Simulation summary

compound	space group	case	theory	remark	result
amorphous In-Ga-Zn-O (In:Ga:Zn = 5:1:6)	-	Ga atom (bonded to 4 O at 1.81 to 1.90 Å), defect-free, quenched sample 1	HSE06 on r2SCAN geometries	such values missed their lab check; a learned potential made the glass	nuclear quadrupole coupling constant C_Q of ⁷¹Ga 20.8 MHz
methylated amorphous SiO2 (a model of SiOCH), with 2.8 Si-CH3 and 1.4 OH per nm²	-	reaction OH* + toluidine → C7H8N* + H2O (toluidine = p-toluidine), 1.45 nm² cell, gas at 10 Pa	transition-state theory on rev-vdW-DF2//r2SCAN+rVV10	this method missed its lab check on sticking probabilities; one patch of a glass that a learned potential made; the slab may have a lower form	log10 of the net turnover frequency in s⁻¹ at 150 °C, neglecting competing reactions -12.9; log10 of the net turnover frequency in s⁻¹ at 250 °C, neglecting competing reactions -10.9; log10 of the net turnover frequency in s⁻¹ at 350 °C, neglecting competing reactions -9.5; log10 of the net turnover frequency in s⁻¹ at 450 °C, neglecting competing reactions -8.4
amorphous In-Ga-Zn oxide (In:Ga:Zn = 1:4:1)	-	Ga atom (neighbours O at 1.91, 1.92, 1.94, 1.99, 2.11 and 2.26 Å; nearest metal Ga at 3.08 Å; 4.85 Å from the defect) at an O vacancy (charge +1; the missing O was bonded to 1 In, 2 Ga and 1 Zn; nearest metals Ga at 1.7 Å, Zn at 2.0 Å, Ga at 2.3 Å, In at 2.4 Å and Ga at 3.5 Å)	r²SCAN	a learned potential made the glass; this form is never the stable one in HSE06	l = 0 component of the spin population in the atom's PAW augmentation sphere 0.002 electrons; p-electron spin moment of the atom within its PAW sphere 0.001 electrons; l = 2 spin population in the atom's PAW augmentation sphere 0.001 electrons
low-density a-InGaZnO4 (5.53 g/cm³) with interstitial O	-	at a site where it rests at charge 0 as a peroxide ion, with O bonded to Ga at 1.87 Å, Zn at 1.95 Å, and O bonded to Zn at 1.96 Å, Zn at 2.19 Å, Fermi level at the conduction band minimum, against ½O2	r²SCAN	a learned potential made the glass; not checked against measurements, and a related check on crystals missed; a single hole may be bound too weakly; one site in one model	E^f (q = -1) -0.21 eV
gaseous HfClBr	-	name: bromochlorohafnium	CCSD(T)//ωB97X-D3(BJ)	not checked against measurements	IP_vert 8.08 eV; adiabatic IE 7.56 eV; electron affinity (vertical) 1.31 eV; EA_adiab 1.40 eV; anion vertical electron detachment energy (VEDE) 1.51 eV
first intermediate in the aqueous cleavage of the Si-Si bond of SiH2(OH)-Si(OH)3 (a cluster model of silicon) by water	-	3 further explicit waters, in pure water, associative path; at this point: adduct	ωB97M-V/SMD//B3LYP-D4	-	Wiberg bond order (WBO) of the silicon–silicon bond to the leaving group 0.85; intrinsic atomic orbital partial charge on the central silicon atom 0.83 e; IAO charge q(Si) of the leaving atom 1.45 e
α-PbO2-type TiO2 with 2 In for Ti and 2 Ta for Ti in 8 formula units	-	lowest arrangement found, stress-free	PBEsol	the same calculation in r2SCAN+rVV10 missed its lab check; these methods wrongly put other TiO2 phases below rutile; the α-PbO2-type cell's phonons weren't tested	relative phase energy E − E(rutile) -88.7 meV per formula unit
Al(CH3)I adsorbate on Al-terminated γ-TiAl (110)	-	-	rev-vdW-DF2	-	minimum bond length from adsorbed-species aluminum to surface titanium 2.64 Å; shortest aluminum-aluminum bond from adsorbate to surface 2.85 Å; minimum bond length from adsorbed-species iodine to surface aluminum 2.72 Å; intramolecular Al–C bond length of the adsorbed species 1.98 Å; intramolecular C–H bond length of the adsorbed species 1.10 Å; intramolecular Al–I bond length of the adsorbed species 2.96 Å
CHOH on Al-terminated Al3Ta(110)	-	-	RPBE//rev-vdW-DF2	the same calculation in rev-vdW-DF2 missed its lab check	formation energy referenced to gas-phase CH4, H2O and H2 2.49 eV
HfI4 adsorption complex on clean Ru(0001)	-	coverage 0.99 per nm², intact	vdW-DF2	the same calculation in r2SCAN+rVV10 missed its lab check; partly dissociated, with a bond stretched by over 18%	adsorbate binding energy Eb (more negative = stronger binding) -2.79 eV
hexagonal lanthanum oxide	-	H_O, on the 1a site with 6 La + 6 O neighbours at a mean 2.94 Å, with the pure elements as reservoirs	HSE06	not checked against measurements	E_form at the VBM (q = 0) 5.59 eV
CHNH adsorbed on Al-terminated RuAl(100)	-	-	optB88-vdW//rev-vdW-DF2	the same calculation in rev-vdW-DF2 missed its lab check	formation energy referenced to gas-phase CH4, NH3 and H2 1.00 eV
amorphous indium zinc oxide with an atomic In:Zn ratio of 5:1	-	O atom (neighbours In at 2.05 Å (which has 5 O), In at 2.10 Å (6 O), In at 2.19 Å (6 O); H at 2.28 Å; 2.28 Å from the defect) at interstitial H (charge -1; as H on metal; nearest metals In at 1.9 Å, In at 2.0 Å, In at 2.2 Å, In at 3.2 Å and Zn at 3.3 Å)	LAK ΔSCF on r2SCAN geometries	not checked against measurements; a learned potential made the glass; usually not the lowest form at this charge; without the cell's charged background, about 0.2 eV higher per unit of positive charge	ΔEB(O 1s) with respect to the pristine-film O average -0.66 eV
amorphous In-Ga-Zn oxide (In:Ga:Zn = 2:1:3)	-	In atom (neighbours O at 2.13, 2.13, 2.20, 2.20 and 2.58 Å; H at 1.88 Å; nearest metal In at 3.16 Å; 1.88 Å from the defect) at an O vacancy holding two H (charge 0; as two H on metals; the missing O was bonded to 1 In and 2 Zn; nearest metals Zn at 2.2 Å, In at 2.2 Å, Zn at 2.4 Å, In at 2.9 Å and Zn at 3.2 Å)	HSE06 on r2SCAN geometries	such values missed their lab check, which had only other elements; a learned potential made the glass	C_Q(¹¹⁵In) 231 MHz; EFG asymmetry parameter η 0.57
amorphous In-Zn oxide (In:Zn = 1:2)	-	O atom (bonded to 1 In and 2 Zn at 1.90 to 2.04 Å), defect-free, quenched sample 2	HSE06 on r2SCAN geometries	such values missed their lab check; a learned potential made the glass; the sign means little, as η is near 1	¹⁷O quadrupolar coupling constant C_Q 5.00 MHz
fcc gold	-	-	r2SCAN + SOC	not checked against measurements	total Fermi surface area, summed over both spins 35.8 Å⁻²; mean Fermi velocity vF 13.7 ×10⁵ m/s; N(EF) 0.283 states/(eV atom)
the gas-phase dissociative ionization e⁻ + SiEt(OMe)2 → Si(OMe)2 + C2H5⁺ + 2 e⁻	-	-	B2GP-PLYP-D3(BJ)//ωB97X-D3(BJ)	not checked against measurements	thermodynamic threshold (T = 0 K) 9.59 eV
β-gallium oxide	C2/m	Al_Ga–F_O, charge +1, on the Ga site with 6 O at 1.94 to 2.07 Å and the O site with 3 Ga at 1.84 to 1.94 Å, atom: Ga with 3 O at 1.80 to 1.82 Å and 1 F at 1.95 Å, 2.0 Å from the defect	r2SCAN ΔSCF	such values missed their lab check, which had only other elements	Ga 2p XPS chemical shift vs. the equivalent site in the defect-free crystal 1.04 eV; Ga 2p XPS chemical shift vs. the mean of all gallium sites in the defect-free crystal 1.09 eV; initial-state Ga 2p binding-energy shift with respect to the corresponding site in the pristine crystal 0.96 eV; final-state relaxation contribution to the Ga 2p BE shift from the perfect-lattice value at the same site 0.08 eV
hydroxylated α-Al2O3(0001), with 15.3 bridging OH per nm²	-	reaction O-H* + AlMe2(OiPr) → O-AlMe2* + iPrOH (first ligand exchange), 1.37 nm² cell	r2SCAN+rVV10	-	ΔZPE (adsorbed reactants → transition state) -0.10 eV; zero-point energy of the transition state relative to that of the isolated reactants -0.07 eV; zero-point energy correction to the adsorption energy before reaction 0.04 eV; ZPE correction to the reaction energy from separated reactants to separated products 0.02 eV
amorphous gallium zinc oxide with an atomic Ga:Zn ratio of 1:1	-	O atom (bonded to 2 Ga and 1 Zn; 2.69 Å from the defect) at an O vacancy holding one H (charge -1; as H on metal; the missing O was bonded to 2 Ga and 2 Zn; nearest metals Ga at 1.5 Å, Ga at 1.6 Å, Zn at 1.9 Å, Zn at 2.4 Å and Zn at 2.9 Å)	HSE06 on r2SCAN geometries	such values missed their lab check; a learned potential made the glass; metals trap two of the electrons, and in HSE06 such forms are almost never as stable as charge +1	¹⁷O quadrupolar coupling constant C_Q 5.08 MHz
BuNH2 adsorbed on hydroxylated monoclinic HfO2(-111), with 2.3 terminal OH and 2.3 bridging OH per nm²	-	coverage 0.76 per nm², intact	rev-vdW-DF2//r2SCAN+rVV10	not checked against measurements	adsorbate binding energy Eb (more negative = stronger binding) -1.53 eV
free-standing (100) slab of polar orthorhombic (Pca21) Hf0.5Zr0.5O2 with 8 cation layers	-	polar axis c, Hf and Zr in alternate planes, with 2 × (O replaced by 2 F) on each face per 26 Å² cell	HSE06 on r2SCAN+rVV10 geometries	this method missed its lab check; the k-mesh can miss a band edge	ionization energy (IE) from the bulk VBM at the face with positive polarization charge 10.17 eV; IP (bulk VBM, P⁻ surface) 10.40 eV
surface reaction Ta(CH3O)3* → Ta(CH3O)2* + CH3O* on the N termination of ε-phase TaN(10-11)	-	-	rev-vdW-DF2	this method puts whole depositions too far uphill	energy of reaction with all species adsorbed separately -0.47 eV
bixbyite indium oxide	-	Ni_In, on the In site with 6 O neighbours at a mean 2.18 Å, net spin 1 μB at charge 0 and 2 μB at charge -1	r²SCAN	this method missed its lab check	(0/−1) CTL above the VBM 1.30 eV; (0/−1) CTL below the CBM 0.37 eV
C_Si substitutional defect at the (113) twin boundary in C54-type TiSi2	-	one solute atom per 0.72 nm², with a the shortest axis and c the longest	PBEsol	not checked against measurements; the fracture surfaces are metastable	change in Griffith work of interfacial separation per solute atom (Rice-Wang, negative if embrittling), solute kept at the site where cleavage finds it 0.26 eV
W(110) (clean surface)	-	N atom (in C6H6N; bonded to H and C, and to 2 W of the surface) of the adsorbed product of the step aniline → NHPh* + H* (aniline dissociates at a bond to H), coverage 0.88 per nm²	PBEsol ΔSCF on r2SCAN+rVV10 geometries	its lab check passed, but had no case like this; the product may have lower forms	binding energy of the N 1s photoemission line (zero at the Fermi level, calibrated using one measured line) 398.69 eV
(0001) surface of β-Si3N4 with NH2 and NH coverages of 6.0 and 6.0 nm⁻²	-	surface N atom (bonded to 3 H and Si; donating an H bond to N, donating an H bond to Se; level with the adsorbate-free surface's top heavy atom) beside reacted H2Se (split into HSe (with no bond to the surface) and H (on N)), coverage 0.67 per nm²	r2SCAN+rVV10	other products may be lower	shortest N-H bond distance 1.02 Å; longest N–H bond 1.09 Å; d(N–Si) 1.82 Å; H···N hydrogen-bond length (as donor) 1.82 Å; H···Se hydrogen-bond length (as donor) 2.10 Å
HF adsorption complex on Si0.5Ge0.5(100)-(2x1) at an chlorine coverage of one atom per dimer atom	-	coverage 0.82 per nm², intact	RPBE-D3//r2SCAN+rVV10	not checked against measurements; one random arrangement of the alloy	adsorbate binding energy Eb (more negative = stronger binding) -0.19 eV
F⁻ + CHCl⁺ ion-pair channel of gas-phase CHFCl under electron impact	-	-	r2SCAN-D4//ωB97X-D3(BJ)	not checked against measurements	thermodynamic threshold (T = 0 K) 10.78 eV
Nb2O5 (amorphous)	-	one Ar atom	transition-state theory on r2SCAN+rVV10	not checked against measurements; a learned potential made the glass; uncertain by an order of magnitude or more; a real film may be far more permeable; in some cells the top is approximate, as no saddle converged	log10 permeability in mol/(m s Pa) at 25 °C (dilute-gas limit, median of 5 cells) -53.4; log10 permeability in mol/(m s Pa) at 200 °C (dilute-gas limit, median of 5 cells) -39.0; log10 permeability in mol/(m s Pa) at 400 °C (dilute-gas limit, median of 5 cells) -31.6
SiH2CH3* → SiHCH3* + H* on the Si-terminated NiSi2(111) surface	-	-	harmonic transition-state theory on rev-vdW-DF2	this method missed its lab check on barriers	log10 of the forward rate constant in s⁻¹ at 200 °C 4.4; log10 of the forward rate constant in s⁻¹ at 300 °C 5.8; log10 of the forward rate constant in s⁻¹ at 400 °C 6.7; log10 of the reverse rate constant in s⁻¹ at 300 °C, per site at unit coverages 6.6
monoclinic (P21/c) ZrO2 with V on 12.5% of the cation sites and N on 6.25% of the anion sites	-	stress-free, one quasi-random Zr28V4O60N4 cell	r2SCAN+rVV10	-	beta angle of the monoclinic unit cell 98.1 °; V/N_cation 34.90 Å3